formula  space group  system  functional  remark  result  expt.
HgCu2SiSeS2Te  Cm, No. 8  +2% axial strain in the [001] direction  GGA-PBEsol  doubtful: the gap is so narrow that the bands may be inverted  hole mass (harmonic mean over directions) 0.649 m_e  -
Cu2BeGeS4  I-4, No. 82  -  r²SCAN  -  hole mass (harmonic mean over directions) 0.541 m_e  -
actinium sesquioxide (Ac2O3)  P-3m1, No. 164  -3% (0001) biaxial strain, out-of-plane dimension fixed  GGA-PBEsol  -  hole mass (harmonic mean over directions) 1.065 m_e; energy relative to the unstrained cell 34.77 meV/atom; mean in-plane stress, positive in tension -10.92 GPa  -
ordered Sn0.25Ge0.75Se0.75Te0.25  Pm, No. 6  +1.2% (001) biaxial strain  r²SCAN+rVV10  -  hole mass (harmonic mean over directions) 0.440 m_e; energy relative to the unstrained cell 1.598 meV/atom; mean in-plane stress, positive in tension 0.888 GPa  -
ordered In0.4Al0.6P0.8Sb0.2  Cm, No. 8  -  r²SCAN  doubtful  hole mass (harmonic mean over directions) 0.276 m_e  -
Ga7AlS8  P3m1  +1% biaxial strain in the (0001) plane  rVV10  -  hole mass (harmonic mean over directions) 0.373 m_e; energy relative to the unstrained cell 1.757 meV/atom; mean in-plane stress, positive in tension 1.237 GPa  -
KHCl2  P21/m  -  vdW-DF-cx  doubtful  hole mass (harmonic mean over directions) 2.671 m_e  -
AuCs2As  Cmcm, No. 63  -  MS2  -  hole mass (harmonic mean over directions) 1.053 m_e  -
WLiRbO4  P31c, No. 159  -  vdW-DF-cx  doubtful  hole mass (harmonic mean over directions) 3.528 m_e  -
WMoTl2PbO8  R3m, No. 160  -  GGA-PBEsol  doubtful  hole mass (harmonic mean over directions) 1.318 m_e  -
TiCdN2  P3m1, No. 156  -  r²SCAN+rVV10  -  hole mass (harmonic mean over directions) 0.404 m_e  -
tin(II) oxide (SnO)  Pmn21, No. 31  strained +4.5% in shear between [100] and [001]  r²SCAN+D3(BJ)  -  hole mass (harmonic mean over directions) 0.724 m_e; energy relative to the unstrained cell 3.448 meV/atom; shear stress 1.259 GPa  -
rhombohedral S  R-3  -  r²SCAN+D3(BJ)  -  hole mass (harmonic mean over directions) 2.337 m_e  -
ordered Rb0.5K0.5ScS2  P-6m2, No. 187  -  GGA-PBEsol  -  hole mass (harmonic mean over directions) 0.556 m_e  -
C5H8Te3  C2/c  at 4 GPa  rVV10  -  hole mass (harmonic mean over directions) 0.468 m_e  -
BiCu2YO2Se2  Cmm2, No. 35  ordered, space group Cmm2  r²SCAN  doubtful  hole mass (harmonic mean over directions) 1.138 m_e  -
C4H9NO4Se  Pc  +0.8% biaxial strain in the (001) plane  rVV10  -  hole mass (harmonic mean over directions) 2.332 m_e; energy relative to the unstrained cell 0.088 meV/atom; mean in-plane stress, positive in tension 0.191 GPa  -
carbon dioxide (CO2)  Pa-3, No. 205  -  DFT-LDA  doubtful  hole mass (harmonic mean over directions) 3.621 m_e  -
Li6PO5I  F-43m, No. 216  +3% (001) biaxial strain, out-of-plane dimension fixed  GGA-PBEsol  doubtful  hole mass (harmonic mean over directions) 3.140 m_e  -
Pb6S2SeTe3  C2/m, No. 12  -  rMGGAC  doubtful  hole mass (harmonic mean over directions) 0.144 m_e  -
Li8ZrSnO8  Amm2  -  r²SCAN  doubtful  hole mass (harmonic mean over directions) 5.561 m_e  -
AgBGe4N4  P-43m, No. 215  -  GGA-PBEsol  -  hole mass (harmonic mean over directions) 0.943 m_e  -
antimonyl bromide (SbOBr)  P4/nmm, No. 129  -  DFT-LDA  -  hole mass (harmonic mean over directions) 0.783 m_e  -
PSiF7  P-1, No. 2  -  r²SCAN+rVV10  doubtful  hole mass (harmonic mean over directions) 7.764 m_e  -
α-tin(II) selenide  Pnma, No. 62  strained +4.5% in shear between [100] and [001]  rev-vdW-DF2  -  hole mass (harmonic mean over directions) 0.257 m_e; energy relative to the unstrained cell 2.432 meV/atom; shear stress 0.625 GPa  unstrained SnSe (orthorhombic, Pnma): hole mass = 0.15 m_e (density-of-states)
Sn3GeSi2  C222, No. 21  -  SCAN  -  hole mass (harmonic mean over directions) 0.048 m_e; energy relative to the I-4m2 order -0.152 meV/atom  -
In2ScN3  P3m1  -  r²SCAN  -  hole mass (harmonic mean over directions) 0.495 m_e  -
anti-La2O3-type trimagnesium dinitride  -  +3% (11-20) biaxial strain, out-of-plane dimension fixed  BLYP  -  hole mass (harmonic mean over directions) 0.365 m_e; energy relative to the unstrained cell 14.62 meV/atom; mean in-plane stress, positive in tension 6.107 GPa  -
C8H6F4  P-1, No. 2  -  rVV10  doubtful  hole mass (harmonic mean over directions) 5.809 m_e  -
AgAlSiTe4  I-4  +0.8% uniaxial strain along [001]  SCAN+rVV10  -  hole mass (harmonic mean over directions) 0.290 m_e; energy relative to the unstrained cell 0.182 meV/atom; uniaxial stress, positive in tension 0.257 GPa  -
C38H22  P21/c  at 0.5 GPa  rVV10  doubtful: two programs disagree under rVV10  hole mass (harmonic mean over directions) 2.755 m_e  -
strontium monoaluminate (SrAl2O4)  P21, No. 4  -1% (100) biaxial strain  r²SCAN  doubtful  hole mass (harmonic mean over directions) 5.281 m_e  -